H2InPO5 (P-1), (100) surface, 10.4 Å film by WC => E_vac − E_CBM 5.0 eV
barium strontium cadmium arsenide BaSrCdAs₂ (#36), (010) face, film 8.7 angstroms in thickness by MS-PBEl => theoretical direct gap E_g,dir 0.936 eV
calcium lanthanum silicide CaLaSi₂ (#63) by MACE-MPA-0 (machine-learned potential) (remark: without LO-TO splitting) => highest-frequency Γ mode without LO–TO splitting 310 cm^-1
Ti-Zn-Ga compound Ti₃Zn₂Ga (#123), (110) face, film 7.9 angstroms in thickness by PBEsol => work function 4.1 eV
hafnium titanium vanadium selenide HfTiV₂Se₈, two-dimensional structure by PBEsol => work function 5.2 eV
Fe-Cu-Al compound Fe₂CuAl₃ (#123) by BEEF-vdW => net spin moment 0.0 μB/atom
lithium hexafluorotitanate (#162) by SevenNet-0 (machine-learned potential) => elastic tensor component C44 31.53 GPa, Poisson's ratio (Hill) 0.263
InAl2PSb2 (P3m1), (11-20) surface, 8.5 Å film by r2SCAN => theoretical direct gap E_g,dir 1.388 eV
Ti-Mo compound Ti₅Mo₃ (#123) by EAM (force field) => softest optical mode frequency at q = 0 (negative if unstable) 88.39 cm^-1
V-Ag-Al compound VAgAl₂ (#123), (110) face, film 9.7 angstroms in thickness by r2SCAN => work function 4.4 eV
silver lanthanum gallium oxide Ag₃La₂GaO₆ (#12) by r2SCAN => m_h* (harmonic average over directions) 1.548 m₀
titanium boride Ti₂B₃ (#15), aluminum-on-boron substitution (AlB) (site 3 of 3), on 1 of 30 sublattice sites by r2SCAN+D3(BJ)-ATM => average DOS within approximately ±0.4 eV of the Fermi level 0.304 states/eV per atom
TiIr2Ga (P4/mmm), Al substituting for Ga, 1 in 8 by PBEsol => average DOS within approximately ±0.4 eV of the Fermi level 0.518 states/eV per atom
VSiO₃ (001) surface (#15), film 9.9 angstroms in thickness by PBEsol+DMFT (remark: not the ground state) => largest paramagnetic-state d-shell local moment at long times 2.956 Bohr magnetons, largest equal-time local magnetic moment of any d shell 3.020 Bohr magnetons
melilite-type Ba₂CuGe₂O₇ (100) surface, film 8.5 angstroms in thickness by PBEsol => surface energy σ 1.4 J/m²
Zn4Al3 (P63/m), (0001) surface, 4.6 Å film by HSEsol (remark: doubtful: it includes the strain energy of another functional's geometry) => surface energy σ 0.7 J/m²